Computed values

reaction GeOF(g) → GeO(g) + F(g) by PBE0-D3(BJ)//ωB97X-D3(BJ) (remark: not checked against measurements) => bond dissociation energy (BDE) at 0 K 2.69 eV
gas-phase dissociation Sb(OMe)3 → Sb(OMe)2 + OCH3 by r²SCAN-D4//ωB97X-D3(BJ) (remark: not checked against measurements) => bond dissociation energy (BDE) at 0 K 3.03 eV
the gas-phase dissociation SnH2(NH2) → SnH2 + NH2 by PBE0-D3(BJ)//ωB97X-D3(BJ) (remark: not checked against measurements) => bond dissociation energy (BDE) at 0 K 2.10 eV
gas-phase dissociation Pt(MeCp)Me3 → PtMe3 + MeCp by r²SCAN-D4//ωB97X-D3(BJ) (remark: not checked against measurements) => bond dissociation energy (BDE) at 0 K 2.99 eV